Computed values

## solid Ga2(C6H14NO)2(Me)4 (C6H14NO has SMILES CC(C)N([O-])C(C)C), hypothetical P-1 molecular crystal with the packing of its Al counterpart, primitive cell with Z = 1
PBE0-D4//rev-vdW-DF2 results
remark: the same calculation in rev-vdW-DF2 missed its lab check on differences between like compounds; melting and decomposition are ignored; this method overstates metal-organics' vapor pressures, on average over tenfold
base-10 logarithm of the vapor pressure in Pa at 25 °C: -1.0
base-10 logarithm of the vapor pressure in Pa at 100 °C: 2.7
base-10 logarithm of the vapor pressure in Pa at 150 °C: 4.5
base-10 logarithm of the vapor pressure in Pa at 200 °C: 5.9
solid–vapour equilibrium temperature at 1 Torr: 359 K